Calculated properties

- 4-atom bismuth cluster on the (111) surface of platinum, unreacted with the surface: PBEsol (remark: the same calculation in r2SCAN+rVV10 missed its lab check) heaped or upright minus flat-lying energy difference 2.86 eV
- zircon-type HfSiO₄, antimony substitutional on hafnium (Sb_Hf), charge 0, spin 1/2, about D2d symmetry: PBEsol on HSE06 geometries (remark: this charge is never the stable one) summed spin population Σρ(Hf) 0.00 electrons, summed spin population Σρ(O) 0.64 electrons, summed spin population Σρ(Sb) 0.32 electrons, summed spin population Σρ(Si) 0.03 electrons
- amorphous SiO₂ surface model (OH coverage = 4.1 nm⁻²), band of the bend of OH bonded to Si (mixed with the antisymmetric Si-O stretch of O bonded to two Si; the lower in wavenumber of 2 such; one mode per cell) at the reacting site before the step O-H* + O-SiMe2(NMe2)* → (O)2SiMe2* + HNMe2 (earlier: SiMe2(NMe2)2 binds at O-H and loses NMe2 as HNMe2), 1.5 nm² cell: r2SCAN+rVV10 (remark: one small patch, and a learned potential made the glass) band composition (share of the assigned motion) 61 %
- bare tetragonal SrTiO3(001), TiO2-ended, ordered monolayer of the carboxylic acid C19H38O2 (R-COOH → RCOO* + H*, R = octadecyl, H* on a surface anion), 4.95 molecules per nm², 3 per cell: rev-vdW-DF2 (remark: this kind of calculation missed its lab check; such tilts were far too large) avg. tail tilt vs. surface normal 31 degrees
- initial complex of Sc(CH₃)₂Cl with Al(CH₃)₃ on the gas-phase ligand-exchange pathway to Sc(CH₃)₃ + Al(CH₃)₂Cl, singlet: PBE0-D3(BJ)//ωB97X-D3(BJ) (remark: not checked against measurements) H_rel (298 K, separated reactants as zero) -177.9 kJ/mol
- amorphous gallium zinc oxide with an atomic Ga:Zn ratio of 1:5, Zn atom (neighbours O at 1.95, 1.98, 1.99 and 2.09 Å; nearest metal Zn at 2.81 Å; 2.42 Å from the defect) at interstitial H (charge +1; as a hydroxyl; nearest metals Zn at 2.4 Å, Zn at 2.5 Å, Zn at 2.5 Å, Zn at 2.6 Å and Zn at 2.6 Å): r2SCAN (remark: not checked against measurements; a learned potential made the glass; without the cell's charged background, about 0.2 eV higher per unit of positive charge; with the core hole its sign may differ) initial-state Zn 1s core-level shift (CLS) from the mean Zn binding energy in the defect-free film 0.46 eV, initial-state ΔBE(Zn 1s) vs. the same atom without the defect 0.50 eV
- hydroxylated α-Al2O3(0001), with 15.3 bridging OH per nm², surface O atom (bonded to H and Al, and to Al of the adsorbate; 0.2 Å above the adsorbate-free surface's top heavy atom) beside the adsorbed product of the step O-AlMeCl* + O3 → O-AlCl(CH2-OOOH)* (earlier: AlMe2Cl monomer binds at O-H and loses Me as CH4), coverage 0.73 per nm²: HSE06 ΔSCF on r2SCAN+rVV10 geometries (remark: its lab check passed, but had no case like this; the product may have lower forms) EB(O 1s) (adsorbate-free surface E_vac = 0, calibrated to one experimental line) 536.63 eV, O 1s relative binding energy (substrate line set to zero) 2.48 eV
- c-BN, magnesium substitutional on boron paired with hydrogen at an interstitial site (Mg_B–Hᵢ), charge 0: r2SCAN q_Bader(N) for one atom 0.4 Å from the defect center -2.07 e, average partial charge from Bader analysis of 3 boron atoms 1.7 Å away from the defect center 2.19 e, average partial charge from Bader analysis of 6 nitrogen atoms 2.7 Å away from the defect center -2.21 e, q_Bader(B) for one atom 3.0 Å from the defect center 2.20 e, average partial charge from Bader analysis of 3 boron atoms 3.1 Å away from the defect center 2.18 e